Crystal; Symmetry; Case; Functional; Remark; Result
hydroxylated α-cristobalite SiO2(101) (single silanols, 4.9 OH/nm²); -; "band of the Mo-O stretch of O bonded to Mo (the higher in wavenumber of 2 such; one mode per cell) at the reacting site after the step O-SiMe3* + MoO2Cl2 → O-MoO2Cl* + SiMe3Cl (earlier: SiMe3(NMe2) binds at O-H and loses NMe2 as HNMe2), 1.6 nm² supercell"; r2SCAN+rVV10; the product may have lower forms; "mean length of the stretching bonds 1.674 Å; Cartesian force constant between the bond's two atoms (along the bond) 51.4 eV/Å²; share of the named motion in the band 68 %"
o-HfO2; No. 29; carbon–silicon defect pair (C(O)–Si(Hf)), charge +1, spin 1/2, on the O site with 4 Hf at a mean 2.18 Å, about C1 symmetry, nucleus: Hf with 7 O at 2.03 to 2.27 Å, 3.47 Å from the atom with the most spin; PBEsol on HSE06 geometries; "the electron may be partly the host's own; the isotropic part lacks core polarization"; "isotropic ¹⁷⁷Hf hyperfine coupling a 16.5 MHz; axial ¹⁷⁷Hf hyperfine coupling b (A∥ = a + 2b) 1.32 MHz"